First-principles data

PBEsol on HSE06 geometries predicts that Cu on Zn's site next to a vacancy of Zn in wurtzite ZnO in P63mc (charge -1, spin 1, about Cs symmetry, nucleus: Zn with 4 O at 1.95 to 2.02 Å, 3.26 Å from the atom with the most spin, mean of 2 alike) (remark: the isotropic part lacks core polarization) has an isotropic hyperfine coupling constant of ⁶⁷Zn of -1.98 MHz and a ⁶⁷Zn anisotropic hyperfine constant b (A∥ = a + 2b) of 0.42 MHz.
DD-PBE0 on HSE06 geometries predicts that N on O's site next to Zn on Ga's site in InGaZnO4 in P2/m (Ga and Zn ordered in rows, charge +1, spin 1/2, on the O site with 2 Ga and 2 Zn at a mean 1.99 Å, about Cs symmetry, nucleus: Zn with 4 O at 1.98 to 2.20 Å and 1 N at 2.20 Å, 2.2 Å from the atom with the most spin, mean of 2 alike) (remark: this charge is never the stable one; the isotropic part lacks core polarization) has an isotropic hyperfine coupling constant of ⁶⁷Zn of 12.0 MHz and a ⁶⁷Zn anisotropic hyperfine constant b (A∥ = a + 2b) of 3.73 MHz.